{"formula": "BaCdCu2P2", "sg": "P-3m1", "xc": "WC", "calculated band gap [eV]": 0.00}